DFT-r2SCAN run on Co6Fe3Ge3O16 [C2] finished: magnetization M = 0.8 Bohr magnetons per atom
DFT-PBE run on orthorhombic BiNaCs2 [Cmcm, No. 63] finished: magnetization M = 0.0 Bohr magnetons per atom
DFT-PBE run on tetragonal RhCoFe2 [P4/mmm, No. 123] finished: magnetization M = 2.2 Bohr magnetons per atom
DFT-r2SCAN run on tetragonal SnNbMn2 [P42/mmc, No. 131] finished: magnetization M = 0.0 Bohr magnetons per atom
DFT-PBE run on trigonal In4Au5Pt [P3m1, No. 156] finished: magnetization M = 0.0 Bohr magnetons per atom
r²SCAN+rVV10 run on monoclinic KHgC3N3 [P21, No. 4] finished: magnetization M = 0.0 Bohr magnetons per atom
r²SCAN+rVV10 run on cubic perovskite caesium calcium chloride [Pm-3m, No. 221] finished: magnetization M = 0.0 Bohr magnetons per atom
DFT-r2SCAN run on Zr3Ni4Sb2As2 [I-42m] finished: magnetization M = 0.0 Bohr magnetons per atom